First-principles data

1. Cu₂Si₂Th [I4/mmm, tetragonal], (100) surface plane, 8.2 Å film: WC (remark: doubtful: it includes the strain energy of another functional's geometry) specific surface energy 1.81 J/m2
2. As₂K₂Pd [Cmcm, orthorhombic], (100) surface plane, 13.2 Å film: GGA-PBE average nearest-neighbor distance 2.802 Å, height difference between the highest and lowest nuclei in the film 11.79 Å, smallest interatomic separation 2.455 Å